Simulation summary

compound & symmetry & system & method & remark & result \\
\hline
CdZn₅S₂Se₄ & P3m1, #156 & neutral point defect Cd_Zn (site 4 of 5), 36-atom supercell, elemental reference states & LDA & doubtful: it includes the strain energy of another functional's geometry & E_form 0.14 eV \\
Hf5TiCo4Li6 & Amm2 & - & PBEsol & - & DOS within ~0.4 eV of E_F 0.750 states/eV per atom; alloy formation enthalpy from the P6̄2m parent compounds Hf₃Co₂Li₃ and Ti₃Co₂Li₃ 7.265 meV atom⁻¹ \\
Zr₈CN₇ & P4/mmm, #123 & neutral point defect Va_N (site 2 of 4), periodic cell with 32 atoms & HSE06 & - & DOS within ~0.4 eV of E_F 0.286 states/eV per atom \\
Sc₃GeS₂ & P3̄m1, #164 & - & PET-OMat-S (machine-learned potential) & - & Voigt–Reuss–Hill shear modulus 42.26 GPa; E_Hill 108.3 GPa; elastic modulus C11 124.4 GPa; elastic modulus C12 50.42 GPa; elastic modulus C13 65.42 GPa; elastic modulus C33 135.4 GPa \\
SrBiSe₂F & P4/nmm, #129 & 2D sheet, 2 monolayers & r2SCAN+D4 & - & ionization energy 5.32 eV \\
CrPO5 & - & sheet & HSE06 & - & E_vac − E_CBM 5.23 eV \\
Cu2HgSiS4 & Pmn21 & Au substituting for Si, 1 in 4 & LDA & doubtful: it includes the strain energy of another functional's geometry & ΔE_sub 3.29 eV \\
CoPt7 & Fm-3m & Mn substituting for Co, 1 in 4 & r2SCAN & doubtful & ΔE_sub -1.50 eV \\
Mo3Co3Al2 & R32 & Sn substituting for Al, 1 in 8 & PBEsol & - & DOS within ~0.4 eV of E_F 0.909 states/eV per atom \\
Ni₂AuSn₄(112̄0) surface & R3̄m, #166 & t_film = 8.4 Å & PBEsol & - & DOS within ~0.2 eV of E_F 0.625 states/eV per atom \\
La6Pd3PtGe4 & C2 & - & r2SCAN & - & heat of formation -0.97 eV/atom \\
Rb₂PoCl₆ & I4/m, #87 & - & HSE06 & - & calculated widest gap in the density of states around E_F 4.240 eV; calculated E_LUMO − E_HOMO 4.240 eV \\
Pt₃Al & P4/mbm, #127 & - & AM05 & - & DOS within ~0.4 eV of E_F 0.549 states/eV per atom \\
TaSiTe & P4/nmm, #129 & - & r2SCAN+rVV10 & - & length of lattice vector a 3.519 Å; unit cell dimension c 10.13 Å \\
AlB2-type TaB2 & P6/mmm & Y substituting for Ta, 6.25% Y & r2SCAN & - & DOS within ~0.4 eV of E_F 0.298 states/eV per atom \\
NpAsS(100) surface & P4/nmm, #129 & t_film = 3.8 Å & LDA & - & calculated E_g 0.00 eV \\